Simulation summary

[r2SCAN+SOC] kotulskite (palladium monotelluride) (No. 194): calculated electronic band gap = 0.00 eV [expt.: band gap 0 eV (NiAs type, a metal, no gap)]